First-principles data

The Na_Mg defect in B1 magnesium oxide was studied in DD-RSH-CAM (remark: further charges may be stable; this method failed its lab check on such levels), where its ε(+/0) − Ev equals 1.37 eV and its Ec − ε(+/0) equals 7.20 eV.

Within DFT-r2SCAN, the Sr_La-Sr_La complex in rhombohedral lanthanum aluminate (R-3c) is found to have an ε(0/2-) − Ev of -0.43 eV.

The Nb_Zr defect in Zr3Sn2Se8 (C2/m) (4h site at (0, 0.26, 0.5)) was studied in DFT-HSE06, where its ε(+/0) − Ev equals 0.46 eV, its Ec − ε(+/0) equals 0.44 eV, its ε(0/-) − Ev equals 0.74 eV and its Ec − ε(0/-) equals 0.15 eV.

Within DD-RSH-CAM, the V_P defect in B6P (boron subphosphide) (R-3m) is found to have an ε(2-/3-) − Ev of 3.36 eV and an Ec − ε(2-/3-) of 0.00 eV.

The Gd_Hg defect in CuHg2AlTe4 (Pmn2_1) was studied in r2SCAN+rVV10 with HSE06 band edges (remark: 4f levels left out), where its ε(+/-) − Ev equals 0.76 eV and its Ec − ε(+/-) equals 0.26 eV.

F on Te's site in GeSb2Te4 (R3m) (site 3a at 0 0 0.11) was studied in DFT-HSE06 (remark: further charges may be stable), where its ε(+/-) − Ev equals 0.07 eV and its Ec − ε(+/-) equals 0.33 eV.

Within DFT-HSE06, vanadium on the Hf site in Tl2HfSe3 (P2_1/m) (remark: further charges may be stable) is found to have an ε(-/2-) − Ev of 0.37 eV and an Ec − ε(-/2-) of 0.66 eV.

Within DFT-HSE06, V on Cu's site in CaCuSb (P63/mmc) is found to have an ε(0/-) − Ev of 0.16 eV and an Ec − ε(0/-) of 0.14 eV.

Within DD-RSH-CAM, the Al_Si defect in kyanite (Al2SiO5) (P-1) (2i site at (0.31, 0.29, 0.67)) (remark: further charges may be stable) is found to have an ε(+/0) − Ev of 1.99 eV and an Ec − ε(+/0) of 8.00 eV.

Within DFT-r2SCAN, the Sr_Zr-Cl_O complex in monoclinic zirconia (remark: Cl_O–Sr_Zr(+1) is lower with its parts further apart) is found to have an ε(3+/+) − Ev of 0.09 eV and an ε(+/-) − Ev of 0.30 eV.

Within r2SCAN with HSE06 band edges, V on Zn's site in ZnInGaO4 (R3m) (remark: further charges may be stable) is found to have an ε(3+/2+) − Ev of 1.96 eV, an Ec − ε(3+/2+) of 1.05 eV, an ε(2+/+) − Ev of 2.38 eV and an Ec − ε(2+/+) of 0.63 eV.

Within r2SCAN with HSE06 band edges, La on Ba's site in Ba4TiN4 (P-1) (site 2i at 0.21 0.01 0.06) (remark: further charges may be stable) is found to have an ε(+/0) − Ev of 1.66 eV.

Within r2SCAN with HSE06 band edges, the Mn_Hf defect in ordered Hf0.25Zr0.75O2 (P1) is found to have an ε(3+/2+) − Ev of 0.16 eV, an Ec − ε(3+/2+) of 5.38 eV, an ε(2+/+) − Ev of 0.34 eV, an Ec − ε(2+/+) of 5.20 eV, an ε(+/0) − Ev of 0.91 eV and an Ec − ε(+/0) of 4.63 eV.

Interstitial Bi in AgBiF4 (P4/mmm) was studied in DFT-HSE06, where its ε(3+/2+) − Ev equals 2.70 eV, its Ec − ε(3+/2+) equals 1.11 eV, its ε(2+/+) − Ev equals 2.87 eV and its Ec − ε(2+/+) equals 0.94 eV.

W on Ta's site in KNaNdTaO5 (P4/nmm) was studied in r2SCAN with HSE06 band edges (remark: 4f levels left out), where its ε(+/0) − Ev equals 3.98 eV, its Ec − ε(+/0) equals 0.99 eV, its ε(0/-) − Ev equals 4.90 eV and its Ec − ε(0/-) equals 0.07 eV.

Within DFT-HSE06, Ti vacancy in CaTiSiO5 (C2/c) is found to have an ε(4+/3+) − Ev of 0.82 eV and an ε(3+/2+) − Ev of 1.49 eV.

Within r2SCAN with HSE06 band edges, interstitial O in Ba2ZnO3 (C2/c) (remark: further charges may be stable) is found to have an ε(0/2-) − Ev of 2.12 eV and an Ec − ε(0/2-) of 2.29 eV.

Vanadium on the Cu site in CuCdAlTe3 (Cm) was studied in DFT-HSE06, where its ε(+/0) − Ev equals 1.17 eV and its Ec − ε(+/0) equals 0.34 eV.

The Cr_Ge defect in zinc blende Ge0.5Si0.5 (F-43m) was studied in DFT-HSE06, where its ε(0/-) − Ev equals 0.59 eV and its Ec − ε(0/-) equals 0.51 eV.